First-principles data

When a mercury atom occupying a hafnium lattice site (HgHf) in monoclinic hafnium oxide [P2₁/c] (M_tot = 1 μ_B at q = +1, M_tot = 0 μ_B at q = 0) is calculated with DD-r2SCAN + one-dimensional multiphonon theory with HSE06 coupling (remark: the host also self-traps holes; such values missed their lab check badly, and real capture can be far faster), the σp (direct multiphonon, 300 K, q = 0) is 1.1e-16 cm².